Simulation summary

formula & case & functional & remark & binding energy Eb of the bromine 3d5/2 level with respect to the vacuum level of the surface without adsorbates (calibrated to one measured line) [eV] \\
\hline
AlN(0001) with 75% F coverage relative to the top-layer Al sites & Br atom (bonded to H, and to Al of the surface; donating an H bond to F) of intact adsorbed HBr, adsorbate coverage of 1.00 per nm² & PBEsol ΔSCF on r²SCAN+rVV10 geometries & its lab check passed, but had no case like this; the slab has an unscreened polarization field; the slab's own field lowers the top's lines by roughly 0.55 eV against the substrate's; at best metastable, as a reacted form is lower; a bond of the surface opens & 76.78 \\
Si(100)-(2×1) with the dangling bond of every dimer atom saturated by one Br & surface Br atom (bonded to Al of the adsorbate; 2.8 Å above the adsorbate-free surface's top heavy atom) beside reacted AlMe2Cl (split into CH3AlBrCl (with Br from the slab, with no bond to the surface) and CH3 (on Si)), adsorbate coverage of 0.85 per nm² & r²SCAN ΔSCF on r²SCAN+rVV10 geometries & its lab check passed, but had no case like this; other products may be lower & 74.25 \\